When Fe4RuTi5 (No. 123) is calculated with HSE06, the calculated band gap is 0.00 eV. We ran HSE06 on ZrBaPI (No. 160) and found that its calculated band gap is 0.00 eV. We ran optB88-vdW on an atomically thin sheet of ReMoS4 (+4.5% equibiaxial in-plane strain) and found that its calculated band gap is 0.00 eV. We ran PBEsol+D3(BJ) on LaSH (No. 187) (at a pressure of 6 GPa) and found that its calculated band gap is 1.81 eV. We ran LDA on Fe7Ni2 (P-3m1) (+3.6% biaxial strain in the (0001) plane) and found that its calculated band gap is 0.00 eV. When C34H28N4 (No. 12) (at a pressure of 6 GPa) is calculated with HSE06+D3(BJ), the calculated band gap is 1.61 eV. When Mn3Ge (No. 221) (parallel spins) is calculated with r2SCAN, the calculated band gap is 0.00 eV. Experimentally, Mn3Ge (phase not stated) has a band gap of 0 eV (a metal, no gap). When C14H14N4O4 (No. 2) (at a pressure of 0.5 GPa) is calculated with optB86b-vdW, the calculated band gap is 1.58 eV. We ran LDA on Al2Rh2Si (No. 164) and found that its calculated band gap is 0.00 eV. When BaLaFe2O5 (P4/mmm) is calculated with PBEsol+SOC, the calculated band gap is 0.00 eV. When TiMo3Se2Te6 (P3m1) (-1% biaxial strain in the (0001) plane) is calculated with r2SCAN, the calculated band gap is 0.00 eV. We ran HISS on MnB2GeO6 (R-3) (spins ferromagnetic) and found that its calculated band gap is 6.34 eV. We ran HSE06 on GeSiC (No. 119) (remark: doubtful) and found that its calculated band gap is 0.21 eV. When Fe2Co3PdNi2 (Cmmm) is calculated with HSE06, the calculated band gap is 0.00 eV. We ran PBEsol on Co21Mn2B6 (No. 225) (at a pressure of 6 GPa) and found that its calculated band gap is 0.00 eV. When LaTaN2O (Fmmm) (+1.5% biaxial strain in the (001) plane, other dimensions held) is calculated with PBE0, the calculated band gap is 2.20 eV. As measured, unstrained LaTaN2O (perovskite) has an optical gap of 2.0 eV (powder, 298 K, diffuse reflectance onset). When Ag2ZnC2O6 (No. 147) is calculated with DD-r2SCANH, the calculated band gap is 4.66 eV. We ran PBEsol on Ga5FeOs4 (No. 123) (+0.8% biaxial strain parallel to (110)) and found that its calculated band gap is 0.00 eV. When PtCu5TaTi (No. 25) is calculated with MS-PBEl, the calculated band gap is 0.00 eV. When Al5CoRu5Nb (No. 119) (at a pressure of 12 GPa) is calculated with TASK, the calculated band gap is 0.00 eV. We ran PBEsol on NaRbGeF6 (No. 149) and found that its calculated band gap is 6.05 eV. We ran HSE06 on Mn2TiSe6 (No. 164) (in the unit cell of TiMn2S6) and found that its calculated band gap is 0.00 eV. When TiAu4 (I4/m) is calculated with HISS, the calculated band gap is 0.00 eV. We ran mTASK on In2Al4PSb5 (Cm) (-2.4% biaxial strain in the (001) plane) and found that its calculated band gap is 1.28 eV. We ran HLE16 on ZnPb2SSe2 (No. 36) and found that its calculated band gap is 2.26 eV. We ran PBEsol on TaCo2 (Fd-3m) (at 12 GPa) and found that its calculated band gap is 0.00 eV. When HfPbLa2O6 (No. 146) (in the unit cell of La2PbTiO6) is calculated with vdW-DF-C09, the calculated band gap is 3.20 eV. When Fe7CaO12 (No. 204) (in the unit cell of CaZn7O12) is calculated with HSE06, the calculated band gap is 0.00 eV. When SnPbLa2O6 (No. 146) is calculated with r2SCANh, the calculated band gap is 3.83 eV. When 87R-SiC (No. 160) (+0.8% biaxial strain parallel to (0001)) is calculated with GFN1-xTB (tight binding), the calculated band gap is 2.24 eV. Experimentally, unstrained SiC (6H, P63mc) has a band gap of 3.0 eV (300 K). When AlMo2Ti3 (No. 123) (at a pressure of 8 GPa) is calculated with optB88-vdW, the calculated band gap is 0.00 eV. We ran r2SCAN+rVV10 on Sr2TeCl2 (No. 166) (in the unit cell of Sr2TeBr2) and found that its calculated band gap is 3.31 eV.